Computed values

Compound	Symmetry	System	Method	Result
TiCuAg₂	P4/mmm	at 16 GPa	PBE	density of states within about 0.2 eV of the Fermi level 1.260 states/eV per atom; mean Fermi velocity 2.280 10⁵ m/s; spin polarisation near the Fermi level 42.23 %; largest spin moment on one atom 0.946 μB
TiNbN2	P-6m2	on the lattice of TiMoN2	PBE	density of states within about 0.2 eV of the Fermi level 0.575 states/eV per atom; mean Fermi velocity 2.566 10⁵ m/s
Sn₂Zn₃Pt₃	Pmm2	+2% uniaxial strain along [100]	SCAN	density of states within about 0.2 eV of the Fermi level 0.267 states/eV per atom
VO₂	P4₂/mnm	on the lattice of SnO2	TPSS	density of states within about 0.2 eV of the Fermi level 0.894 states/eV per atom; spin polarisation near the Fermi level 100 %; largest spin moment on one atom 1.228 μB